DFT results

We ran r²SCAN on Ni<sub>2</sub>Y<sub>7</sub>Te<sub>2</sub> (space group Imm2, No. 44) and found that its theoretical band gap is 0.00 eV.

When a (100) surface slab of NiCo<sub>2</sub>W (thickness ≈ 9 Å, indexed as {110} in the underlying tetragonal cell, Pt substituted for the outermost Co) is calculated with GGA-PBEsol, the electron work function is 5.37 eV.

We ran HISS on a (101) surface slab of ZnW<sub>4</sub>Ta<sub>5</sub> (~13 Å slab cut parallel to {510} of the cubic parent structure, with V occupying the outermost Ta sites) and found that its net spin moment is 0.14 μB/atom.

We ran vdW-DF2 on a Fe<sub>i</sub><sup>0</sup> center in FeNa<sub>2</sub>Se<sub>2</sub> (space group Ibam, No. 72) (30-atom simulation cell, with respect to the elemental phases) (remark: not the ground state; doubtful: it includes the strain energy of another functional's geometry) and found that its formation energy E<sub>f</sub> is 2.37 eV.

When Nb3CoRh2 (space group C2/m) is calculated with r²SCAN, the Rh–neighbour distance averaged over the 12 closest atoms is 2.780 angstrom and the Co–neighbour distance averaged over the 12 closest atoms is 2.767 angstrom.

When TiTaZr<sub>2</sub>O<sub>8</sub> (space group C222, No. 21) is calculated with SevenNet-l3i5 (machine-learned potential), the G<sub>VRH</sub> is 35.95 GPa, the modulus of elasticity (Hill average) is 100.0 GPa, the highest phonon frequency at q = 0 for the cell used in the calculation is 756.0 cm⁻¹, the VRH Poisson's ratio is 0.391, the longitudinal acoustic velocity (polycrystalline average) is 6.101 km/s and the shear sound speed (polycrystalline) is 2.581 km/s.

We ran optB88-vdW on As substituting for Te (site 2 of 2) in Pt5Se6Te4 (space group P-3m1) (1 in 12) and found that its D(E) averaged from about 0.4 eV below to about 0.4 eV above E<sub>F</sub> is 0.343 states/eV per atom.

When a (001) surface slab of VEuO<sub>4</sub> (thickness ~11 Å, S replacing the outermost O atoms) is calculated with HSEsol (remark: doubtful: the k-mesh, or the interpolation on it, may be too coarse), the net spin moment is 1.12 μB/atom.

When a K<sub>Ba</sub> center in Zn<sub>4</sub>Mg<sub>4</sub>Ba<sub>3</sub> (space group I-42m, No. 121) (site fraction 1/9) is calculated with HISS, the D(E) averaged from about 0.4 eV below to about 0.4 eV above E<sub>F</sub> is 0.676 states/eV per atom.

When a 2D sheet of ordered SnSe<sub>1.5</sub>Te<sub>0.5</sub> (space group Pm, No. 6) (1 monolayer) is calculated with mBEEF (remark: doubtful: it includes the strain energy of another functional's geometry), the formation enthalpy is -0.23 eV per atom.

When ZrSn2PtS8 (space group C2/m) is calculated with r²SCAN, the cell parameter a is 12.51 angstrom, the b-axis length is 7.396 angstrom and the lattice parameter c is 7.137 angstrom.

We ran r²SCAN on TaW3Mo4Ru4Pt4 (space group Immm) and found that its D(E) averaged from about 0.4 eV below to about 0.4 eV above E<sub>F</sub> is 0.587 states/eV per atom and its E<sub>mix</sub> (ref. WMoRuPt and TaMoRuPt, both Pmmm) is -4.186 meV/atom.

We ran SCAN+rVV10 on BaCa3Pd (space group I4mm) (remark: doubtful: it includes the strain energy of another functional's geometry) and found that its formation enthalpy is -0.33 eV per atom.

When In<sub>3</sub>PdCa<sub>3</sub>Ge<sub>2</sub>(10-10) (space group P-62m, No. 189) (18.9 Å thin film) is calculated with r²SCAN+SOC, the electron work function is 3.23 eV.

When Mg<sub>6</sub>Si<sub>2</sub>N (space group Fm-3m, No. 225) is calculated with HSE, the theoretical band gap is 0.00 eV.

When a Mg<sub>Ag</sub><sup>0</sup> center (site 3 of 3) in Ag<sub>3</sub>Mg (space group C2/m, No. 12) (32-atom supercell, Ag-rich conditions) is calculated with MACE-MPA-0 (machine-learned potential), the formation energy E<sub>f</sub> is 0.52 eV.

When a Bi<sub>Sb</sub> center in Cu<sub>3</sub>SbTe<sub>4</sub> (space group Pmn2<sub>1</sub>, No. 31) (site fraction 1/4) is calculated with MACE-MPA-0 (machine-learned potential), the energy of substitution is 0.00 eV.

We ran PBEsol+SOC on PtGdP(11-20) (space group P-6m2, No. 187) (4.1 Å thin film) and found that its net spin moment is 2.33 μB/atom.

We ran GGA-PBEsol on the (001) surface of YbPtGe (space group Pnma) (14.9 Å film) and found that its surface energy per unit area is 1.49 J/m².

We ran HSE on MgCu2-type Ni<sub>2</sub>Ce and found that its D(E) averaged from about 0.4 eV below to about 0.4 eV above E<sub>F</sub> is 1.108 states/eV per atom.

When an Ir<sub>Sc</sub><sup>0</sup> center (11-fold site) in Co<sub>2</sub>IrSc<sub>4</sub> (space group R-3m, No. 166) (28-atom simulation cell, with respect to the elemental phases) is calculated with MACE-MPA-0 (machine-learned potential), the formation energy E<sub>f</sub> is 0.29 eV.

We ran HSEsol+SOC on ordered Cs<sub>0.5</sub>Rb<sub>0.5</sub>Au (space group Amm2, No. 38) and found that its theoretical smallest direct gap is 0.255 eV.

We ran r²SCAN on NiLa<sub>2</sub> (space group C2/m, No. 12) (remark: doubtful: it relaxed to a cell whose proportions differ from the given one's by over 8%; without LO-TO splitting) and found that its highest optical phonon frequency at Γ is 122 cm⁻¹.

When LaCaBa<sub>2</sub>Te<sub>4</sub> (space group P2/m, No. 10) is calculated with HSE, the D(E) averaged from about 0.4 eV below to about 0.4 eV above E<sub>F</sub> is 0.279 states/eV per atom, the G<sub>VRH</sub> is 21.90 GPa, the modulus of elasticity (Hill average) is 55.29 GPa, the VRH Poisson's ratio is 0.263, the longitudinal acoustic velocity (polycrystalline average) is 3.580 km/s and the shear sound speed (polycrystalline) is 2.031 km/s.

We ran HSEsol on YbLaSe<sub>2</sub>S (space group Cmc2<sub>1</sub>, No. 36) (remark: doubtful: it includes the strain energy of another functional's geometry) and found that its E<sub>mix</sub> (ref. LaYbS<sub>3</sub> and LaYbSe<sub>3</sub>, both Cmcm) is 25.12 meV/atom.

We ran r²SCAN+D3(BJ) on Hf3ZrSe5Te3 (space group Cm) and found that its G<sub>VRH</sub> is 21.20 GPa, its modulus of elasticity (Hill average) is 51.14 GPa and its VRH Poisson's ratio is 0.206.

We ran rVV10 on ReTa<sub>3</sub>Se<sub>8</sub> (space group Imm2, No. 44) and found that its formation enthalpy is -0.64 eV per atom.

We ran LDA on RbCl<sub>2</sub>(100) (space group I4/mmm, No. 139) (6.7 Å thin film) and found that its ionization potential is 5.25 eV.

When the (100) surface of BaAgSeF (space group P4/nmm) (8.6 Å film) is calculated with LDA, the theoretical smallest direct gap is 1.075 eV.

When ordered MgAl<sub>0.5</sub>In<sub>1.5</sub>Te<sub>4</sub> (space group C2, No. 5) is calculated with WC (remark: doubtful: it includes the strain energy of another functional's geometry), the formation enthalpy is -0.43 eV per atom.

We ran optB88-vdW on a Na<sub>Sb</sub> center in Cu<sub>3</sub>SbS<sub>4</sub> (space group Pmn2<sub>1</sub>, No. 31) (site fraction 1/4) (remark: doubtful: it includes the strain energy of another functional's geometry) and found that its energy of substitution is -0.90 eV.

When In<sub>2</sub>ScYN<sub>4</sub>(110) (space group P4mm, No. 99) (9.4 Å thin film) is calculated with HSE, the ⟨d<sub>NN</sub>⟩ is 2.244 angstrom, the distance between the top and bottom atomic planes of the slab is 7.197 angstrom and the min. internuclear distance is 2.152 angstrom.